Calculated properties

At the rev-vdW-DF2 level, the reaction of adsorbed AlH3 with adsorbed CuI to form adsorbed AlH3I and an adsorbed copper atom on Al/Cu-terminated η2-CuAl(001), with cell axes ordered b < c < a shows a Cu-I distance in the transition state (breaking bond) of 3.77 Å, a Al-I distance in the transition state (forming bond) of 3.95 Å, a magnitude of the transition state's imaginary frequency (rigid slab) of 24 cm-1, a net Bader charge on the adsorbate in the transition state of -1.73 e and a zero-point correction to the forward barrier of -0.01 eV.